| Compound | Space group | System | Functional | Remark | Result |
|---|---|---|---|---|---|
| initially bare amorphous Al2O3, after adsorbing 7.2 HCl per nm² | - | 1.11 nm² cell | r2SCAN+rVV10 | a rebuilt layer, which a real surface needn't reach; one patch of a glass that a learned potential made | mean Bader charge of added H bonded to 1 O 0.62 e; d(H-O), mean for added H bonded to 1 O 0.981 Å |
| amorphous SiO2 with 4.1 OH per nm² | - | reaction Ru(tmm)(CO)3 → Ru(tmm)(CO)2* + CO (Ru(tmm)(CO)3 = tricarbonyl(trimethylenemethane)ruthenium) at a full inhibitor layer of 2,2,6,6-tetramethyl-3,5-heptanedione (enol) (bound by Hthd + OH* → C11H19O2* + H2O; 1.4 per nm²), 1.45 nm² cell, gas at 10 Pa | transition-state theory on r2SCAN+rVV10 | not checked against measurements; an unconfirmed saddle; one patch of a glass that a learned potential made; the reference layer relaxed to a lower form; the slab has a lower form; with estimated vibrations | activation energy of the reaction from the adsorbed state, from the local Arrhenius slope at 250 °C 2.20 eV; log10 A (s⁻¹), reaction from the adsorbed state, 250 °C 11.9; decadic logarithm of the rate coefficient in s⁻¹ for reaction out of the adsorbed state at 250 °C -9.3; log10(k_−1/s⁻¹) for the reverse step at 250 °C 8.0; log10 of the reaction probability per surface collision at 250 °C -22.6 |
| InGaZnO4 with an amorphous structure | - | Ga atom (bonded to 4 O; to 5 O without the defect; 2.45 Å from the defect) at interstitial H (charge +1; as a hydroxyl; nearest metals Ga at 2.4 Å, Zn at 2.6 Å, Ga at 2.6 Å, Ga at 3.1 Å and Zn at 3.1 Å) | r2SCAN meta-GGA | such values missed their lab check; a learned potential made the glass; the sign means little, as η is near 1 | gallium-71 quadrupolar coupling C_Q 16.2 MHz; EFG asymmetry parameter η 0.93 |
| loss of the allyl radical from gaseous Cu(C3H5) | - | - | r2SCAN-D4//ωB97X-D3(BJ) | not checked against measurements | BDE(0 K) 1.79 eV |
| aqueous-phase Si–N bond cleavage by H2O, aided by F⁻, in the SiN_x model cluster Si(NH2)3-N(SiH3)2 | - | 3 additional explicit H₂O, etchant at 1 mol L⁻¹, associative reaction path | ωB97M-V/SMD//B3LYP-D4 | this method missed its lab check; ωB97M-V's Si-N barriers are far below those from measured etch rates | gas-phase electronic contribution to the activation free energy at 25 °C 3.2 kJ mol⁻¹; solvation part of ΔG_act (continuum model, T = 25 °C) 30.4 kJ mol⁻¹; zero-point correction to the Gibbs free energy barrier at 25 °C -0.8 kJ mol⁻¹; ΔH_therm contribution to ΔG‡(25 °C) -4.8 kJ mol⁻¹; entropic barrier −TΔS‡ at 25 °C 65.2 kJ mol⁻¹ |
| Ti_Al substitution at the Σ5 (210)[001] STGB in Cu3Au-type Al3Sc | - | boundary loaded with 0.89 solute atoms per nm² | r2SCAN meta-GGA | the functionals differ on the solute's moment | magnetic moment of the Ti solute 1.16 Bohr magnetons |
| Cu_Mo defect at a depth of 4.6 Å in Mo/Si-terminated tetragonal MoSi2(110) | - | - | r2SCAN+rVV10 on rescaled rev-vdW-DF2 geometries | the same calculation in rev-vdW-DF2 missed its lab check on pure metals | Cu_Mo defect formation energy with chemical potentials from solid Cu and solid Mo 3.49 eV |
| H-passivated Si(110) | - | reaction SiH2(g) + H* → SiH3* (insertion in a surface bond) at a surface Si atom, cell cross-section 1.25 nm² parallel to the surface | r2SCAN+rVV10 | a structure isn't fully relaxed | zero-point correction to E_ads before reaction 0.10 eV; ZPE correction to the reaction energy, separated reactants → product 0.16 eV |
| (100) facet of HfF4 | - | reaction Hf(SCH3)2* + 2 F* → Hf vacancy + HfF2(SCH3)2(g) at a top Hf atom (originally bonded to 6 F), simulation cell with a 1.52 nm² cross-section parallel to the surface | HSE06-D3(BJ)//r2SCAN+rVV10 | not checked against measurements; a state may be metastable | energy change on desorption of the etch product 3.83 eV |
| a free-standing (110) film of 5 cation layers cut from polar orthorhombic (Pmn21) HfO2 | - | indexed on a 3.4 × 5.1 × 3.8 Å cell, at -1.5% biaxial strain, bare | r2SCAN+rVV10 | the same calculation in HSE06 missed its lab check; the k-mesh can miss a band edge | ionisation potential from the bulk valence band maximum averaged over the two faces 7.32 eV |
| gas-phase dissociation InMe2(GeH3) → InMe(GeH3) + CH3 | - | - | B2GP-PLYP-D3(BJ)//ωB97X-D3(BJ) | not checked against measurements | BDE(0 K) 2.59 eV |
| hydroxylated monoclinic ZrO2(-111), with 4.5 bridging OH per nm² | - | reaction O-H* + MoO2Cl2 → O-MoO2Cl* + HCl at a full inhibitor layer of acetylacetone (enol) (bound by Hacac + OH* → C5H7O2* + H2O; 3.0 per nm²), less one molecule per cell,, 1.33 nm² cell | HSE06-D3(BJ)//r2SCAN+rVV10 | not checked against measurements; from a constrained structure, not a true saddle; the reference layer relaxed to a lower form | apparent activation energy relative to the separated reactants -1.73 eV; TS energy on the inhibited surface relative to that on the uninhibited surface, each at its best site 0.60 eV |
| formation of SiCl* and Cl* from adsorbed SiCl2 on (010)-oriented ScSi with Sc/Si surface termination (Miller indices for c < a < b) | - | - | optB88-vdW//rev-vdW-DF2 | not checked against measurements; the program warned about an electronic state; a bond is so stretched that an adsorbate may be little more than its pieces | reaction energy with each species adsorbed separately -1.20 eV |
| W at the Σ3 (111)[1-10] symmetric tilt grain boundary (coherent twin) in fcc Cu | - | substituting for Cu, 3.01 solute atoms per nm² | LAK + Landauer transport | the same calculation in r2SCAN missed its lab check on pure metals' clean boundaries; the solute hardly binds there; the solute's site lies off the boundary plane; may not be converged | solute contribution to the specific grain boundary resistance 0.969 fΩ m²; specific resistance (resistance × area) 0.994 fΩ m²; mean electron reflectance 52.6 %; area-normalized Landauer conductance 0.5289 ×10¹⁵ S/m² |
| iPrOH adsorbed on bare Rh(111) | - | coverage 1.01 per nm², intact | rev-vdW-DF2 | - | shortest bond from adsorbate O to surface Rh 2.24 Å |
| clean GaN(000-1)-2×2 with Ga adatoms | - | reaction NH3(g) → NH2* + H* (dissociative adsorption; NH2 goes to the Ga adatom and H to the N rest atom) at an adatom and the nearest rest atom (bare Ga and bare N), 1.05 nm² cell | RPBE//r2SCAN+rVV10 | not checked against measurements | ΔE_ads before reaction (negative if bound) -0.89 eV; ΔE_rxn from the separated reactants to the product -2.36 eV |
| amorphous indium gallium oxide with an atomic In:Ga ratio of 1:2 | - | In atom (bonded to 6 O at 2.13 to 2.31 Å), quenched structure 1, no defects | r2SCAN with semicore states | such values missed their lab check, which had only other elements; a learned potential made the glass; the sign means little, as η is near 1 | ¹¹⁵In quadrupolar coupling constant C_Q -179 MHz |
| As-substituted 3C-SiC (F-43m) at a doping level of 3.0×10²¹ atoms/cm³ (6.25% of C lattice positions) | - | periodic dopants in charge state q = 0, undoped lattice parameters from r2SCAN, w/o SOC | LAK on r2SCAN geometries | the same calculation in HSE06 missed its lab check | theoretical doping-induced band gap change between the host-like band edges -0.439 eV |
| bare RuAl (110) substrate | - | surface Ru atom (bonded to 2 H, 6 Al and 4 Ru; 0.1 Å above the adsorbate-free surface's top heavy atom) beside intact adsorbed H2, surface coverage 1.00 nm⁻² | RPBE ΔSCF on r2SCAN+rVV10 geometries | its lab check passed, but had no case like this; partly dissociated, with a bond stretched by over 18% | ΔEB(Ru 3d5/2) relative to the substrate line 0.34 eV |
| the reaction Mo(CH2CHCHCH2)3(g) + 12 HCOOH(g) → Mo(s) + 24 CO(g) + 21 H2(g) | - | - | rev-vdW-DF2 | this method missed its lab check, putting depositions too far uphill | electronic contribution to the reaction energy 28.51 eV; thermodynamic driving force as ΔG of reaction at 200 °C, each gas at 1 bar 1.95 eV; thermodynamic driving force as ΔG of reaction at 300 °C, each gas at 1 bar -2.47 eV; thermodynamic driving force as ΔG of reaction at 400 °C, each gas at 1 bar -6.93 eV |
| CoSi | P213 | F trapped at a vacancy of Si, F next to 6 Co and 3 Si | r2SCAN meta-GGA | rough, from a coarse k-mesh | relaxation volume ΔV_rel 2.3 Å^3 |
| gaseous InF2Br⁻ | - | doublet, anion of: bromodifluoroindium | ωB97X-D3(BJ) | - | zero-point energy correction 0.095 eV |
| amorphous GaF3 model | - | reaction GaCl2* + F* + HCl(g) → GaCl3* + HF(g) at a top Ga atom (originally bonded to 5 F), simulation cell with a 1.39 nm² cross-section parallel to the surface | HSE06-D3(BJ)//r2SCAN+rVV10 | not checked against measurements; a state may be metastable; one site of one small amorphous model | reaction energy of ligand uptake 0.00 eV |
| w-AlN with 6.25% Zr and 2.08% compensating vacancies on the cation sublattice | - | (0001) film, +2% biaxial strain, one Al44Zr3N48 SQS | r2SCAN+rVV10 | this method missed its lab check | in-plane optical dielectric constant (perpendicular to c) 4.50; high-frequency dielectric constant parallel to the c axis 4.70 |